[LDA] wurtzite-structure GaN containing 12.5 at.% strontium and 12.5 at.% hafnium relative to total cations, fully relaxed Ga36Sr6Hf6N48 supercell, one special quasi-random structure (remark: not checked against measurements): static dielectric tensor component ε11 = ε22 at constant strain (3 ∥ c) = 11.82, ε33^S (static) = 13.26
[r²SCAN] wurtzite GaN with Ca on 25% of the cation sites and Si on 25% of the cation sites, stress-free, one quasi-random Ga24Ca12Si12N48 cell (remark: not checked against measurements): static dielectric tensor component ε11 = ε22 at constant strain (3 ∥ c) = 11.11, ε33^S (static) = 12.01
[r²SCAN+rVV10] wz-AlN with a cation-site B concentration of 8.33%, film orientation (0001), +3% biaxial strain, Al44B4N48 simulation cell, one quasi-random structure (remark: not checked against measurements): static dielectric tensor component ε11 = ε22 at constant strain (3 ∥ c) = 9.05, ε33^S (static) = 10.14
[r²SCAN] wz-Zn0.67Mg0.33O with a cation-site Be concentration of 16.7%, fully relaxed Zn24Mg16Be8O48 supercell, one special quasi-random structure (remark: not checked against measurements): static dielectric tensor component ε11 = ε22 at constant strain (3 ∥ c) = 7.58, ε33^S (static) = 8.67
[HSE06] wurtzite-structure AlN containing 4.17 at.% magnesium and 4.17 at.% titanium relative to total cations, fully relaxed Al44Mg2Ti2N48 supercell, one special quasi-random structure: static dielectric tensor component ε11 = ε22 at constant strain (3 ∥ c) = 8.06, ε33^S (static) = 9.77
[PBEsol] wz-Al0.75Sc0.25N with a cation-site Ga concentration of 8.33%, film orientation (0001), +3% biaxial strain, Al32Sc12Ga4N48 simulation cell, one quasi-random structure (remark: not checked against measurements): static dielectric tensor component ε11 = ε22 at constant strain (3 ∥ c) = 10.29, ε33^S (static) = 15.47
[HSE06] wurtzite-structure AlN containing 37.5 at.% magnesium and 12.5 at.% tungsten relative to total cations, fully relaxed Al24Mg18W6N48 supercell, one special quasi-random structure: static dielectric tensor component ε11 = ε22 at constant strain (3 ∥ c) = 9.79, ε33^S (static) = 15.59
[r²SCAN] wurtzite-structure AlN containing 8.33 at.% calcium and 8.33 at.% silicon relative to total cations, film orientation (0001), +3% biaxial strain, Al40Ca4Si4N48 simulation cell, one quasi-random structure (remark: not checked against measurements): static dielectric tensor component ε11 = ε22 at constant strain (3 ∥ c) = 9.17, ε33^S (static) = 10.50
[r²SCAN] wurtzite Al0.67Sc0.33N with B on 8.33% of the cation sites, (0001) film at 0% biaxial strain, one quasi-random Al28Sc16B4N48 cell (remark: not checked against measurements): static dielectric tensor component ε11 = ε22 at constant strain (3 ∥ c) = 10.13, ε33^S (static) = 16.50
[PBEsol] wz-GaN with a cation-site La concentration of 33.3%, film orientation (0001), 0% biaxial strain, Ga32La16N48 simulation cell, one quasi-random structure (remark: not checked against measurements): static dielectric tensor component ε11 = ε22 at constant strain (3 ∥ c) = 18.52, ε33^S (static) = 20.97
[r²SCAN+rVV10] wz-Al0.67Sc0.33N with a cation-site Y concentration of 16.7%, fully relaxed Al24Sc16Y8N48 supercell, one special quasi-random structure: static dielectric tensor component ε11 = ε22 at constant strain (3 ∥ c) = 10.63, ε33^S (static) = 15.77
[r²SCAN+rVV10] wurtzite GaN co-doped with Mg on 4.17% of cation sites and O on 4.17% of anion sites, fully relaxed Ga46Mg2N46O2 supercell, one special quasi-random structure (remark: not checked against measurements): static dielectric tensor component ε11 = ε22 at constant strain (3 ∥ c) = 9.48, ε33^S (static) = 10.58